First-principles data

Within r²SCAN, an In atom (bonded to 4 O and 1 H; to 5 O without the defect; 1.82 Å from the defect) at an O vacancy holding two H (charge +2; as one H on metal and a hydroxyl; the missing O was bonded to 3 In and 1 Zn; nearest metals In at 1.8 Å, Zn at 2.0 Å, In at 2.4 Å, In at 2.6 Å and Ga at 3.5 Å) in glassy InGaZnO4 (remark: such values missed their lab check, which had only other elements; a learned potential made the glass; includes a lasting rearrangement of the glass) is found to have a C_Q (e²qQ/h) of ¹¹⁵In of -82 MHz and a quadrupolar asymmetry parameter η_Q of 0.57.
An In atom (bonded to 5 O; 3.36 Å from the defect) at an O vacancy (charge +2; the missing O was bonded to 2 In and 2 Zn; nearest metals In at 2.2 Å, Zn at 2.3 Å, Zn at 2.4 Å, In at 2.5 Å and In at 3.4 Å) in amorphous indium gallium zinc oxide with an atomic ratio of In:Ga:Zn = 4:2:3 was studied in r²SCAN (remark: such values missed their lab check, which had only other elements; a learned potential made the glass), where its C_Q (e²qQ/h) of ¹¹⁵In equals 115 MHz and its quadrupolar asymmetry parameter η_Q equals 0.15.
An In atom (bonded to 6 O at 2.05 to 2.44 Å) in amorphous indium gallium zinc oxide with an atomic ratio of In:Ga:Zn = 3:2:1 (defect-free, melt-quenched sample 2) was studied in HSE06 on r2SCAN geometries (remark: such values missed their lab check, which had only other elements; a learned potential made the glass; the sign means little, as η is near 1), where its C_Q (e²qQ/h) of ¹¹⁵In equals 342 MHz.
An In atom (bonded to 5 O; 3.85 Å from the defect) at interstitial H (charge +1; as a hydroxyl; nearest metals In at 2.4 Å, In at 2.6 Å, In at 2.7 Å, In at 2.7 Å and Ga at 2.9 Å) in amorphous In-Ga-O with In:Ga = 2:1 was studied in r²SCAN (remark: such values missed their lab check, which had only other elements; a learned potential made the glass), where its C_Q (e²qQ/h) of ¹¹⁵In equals -274 MHz and its quadrupolar asymmetry parameter η_Q equals 0.75.
Within r²SCAN, an In atom (bonded to 5 O; 2.52 Å from the defect) at interstitial H (charge +1; as a hydroxyl; nearest metals In at 2.5 Å, In at 2.7 Å, In at 2.7 Å, Zn at 2.8 Å and Zn at 2.9 Å) in amorphous In-Zn-O with In:Zn = 1:1 (remark: such values missed their lab check, which had only other elements; a learned potential made the glass; includes a lasting rearrangement of the glass) is found to have a C_Q (e²qQ/h) of ¹¹⁵In of 139 MHz and a quadrupolar asymmetry parameter η_Q of 0.65.
An In atom (bonded to 6 O; 2.77 Å from the defect) at interstitial H (charge +1; as a hydroxyl; nearest metals In at 2.4 Å, Ga at 2.7 Å, In at 2.7 Å, In at 2.8 Å and In at 2.9 Å) in amorphous In-Ga-O with In:Ga = 3:1 was studied in LAK on r2SCAN geometries (remark: such values missed their lab check, which had only other elements; a learned potential made the glass), where its C_Q (e²qQ/h) of ¹¹⁵In equals 359 MHz.
Within r²SCAN, an In atom (bonded to 6 O; 3.90 Å from the defect) at interstitial H (charge -1; as H on metal; nearest metals Zn at 1.7 Å, In at 2.0 Å, In at 3.0 Å, Zn at 3.1 Å and In at 3.5 Å) in amorphous indium gallium zinc oxide with an atomic ratio of In:Ga:Zn = 5:1:3 (remark: such values missed their lab check, which had only other elements; a learned potential made the glass; usually not the lowest form at this charge) is found to have a C_Q (e²qQ/h) of ¹¹⁵In of -102 MHz and a quadrupolar asymmetry parameter η_Q of 0.77.
An In atom (neighbours O at 2.10, 2.14, 2.15 and 2.18 Å; H at 1.98 Å; nearest metal Ga at 3.21 Å; 1.98 Å from the defect) at interstitial H (charge -1; as H on metal; nearest metals In at 2.0 Å, Ga at 2.1 Å, In at 2.2 Å, Ga at 2.6 Å and Ga at 3.0 Å) in amorphous indium gallium zinc oxide with an atomic ratio of In:Ga:Zn = 2:2:1 was studied in r²SCAN (remark: such values missed their lab check, which had only other elements; a learned potential made the glass; usually not the lowest form at this charge), where its C_Q (e²qQ/h) of ¹¹⁵In equals 166 MHz and its quadrupolar asymmetry parameter η_Q equals 0.79.
An In atom (bonded to 4 O; 3.99 Å from the defect) at an O vacancy holding one H (charge +1; as H on metal; the missing O was bonded to 4 In; nearest metals In at 1.9 Å, In at 2.2 Å, In at 2.3 Å, In at 2.5 Å and In at 3.7 Å) in glassy In2O3 was studied in LAK on r2SCAN geometries (remark: such values missed their lab check, which had only other elements; a learned potential made the glass), where its C_Q (e²qQ/h) of ¹¹⁵In equals 101 MHz.
An In atom (bonded to 5 O; 2.96 Å from the defect) at an O vacancy (charge 0; the missing O was bonded to 3 In; nearest metals In at 1.3 Å, In at 2.2 Å, In at 3.0 Å, Zn at 3.3 Å and In at 3.3 Å) in amorphous In-Ga-Zn oxide (In:Ga:Zn = 5:1:6) was studied in LAK on r2SCAN geometries (remark: such values missed their lab check, which had only other elements; a learned potential made the glass; includes a lasting rearrangement of the glass), where its C_Q (e²qQ/h) of ¹¹⁵In equals 211 MHz.
An In atom (bonded to 5 O; 3.97 Å from the defect) at an O vacancy (charge +2; the missing O was bonded to 2 In, 1 Ga and 1 Zn; nearest metals Ga at 2.1 Å, In at 2.3 Å, Zn at 2.5 Å, In at 2.7 Å and Ga at 3.6 Å) in amorphous indium gallium zinc oxide with an atomic ratio of In:Ga:Zn = 1:3:2 was studied in HSE06 on r2SCAN geometries (remark: such values missed their lab check, which had only other elements; a learned potential made the glass; includes a lasting rearrangement of the glass), where its C_Q (e²qQ/h) of ¹¹⁵In equals -164 MHz.
An In atom (bonded to 6 O; 3.69 Å from the defect) at an O vacancy holding one H (charge -1; as H on metal; the missing O was bonded to 1 In, 1 Ga and 2 Zn; nearest metals In at 1.8 Å, Zn at 2.0 Å, Zn at 2.3 Å, Ga at 2.7 Å and Ga at 3.5 Å) in amorphous indium gallium zinc oxide with an atomic ratio of In:Ga:Zn = 2:1:1 was studied in HSE06 on r2SCAN geometries (remark: such values missed their lab check, which had only other elements; a learned potential made the glass; it may ionize in a larger cell; metals trap two of the electrons, and in HSE06 such forms are almost never as stable as charge +1), where its C_Q (e²qQ/h) of ¹¹⁵In equals -350 MHz.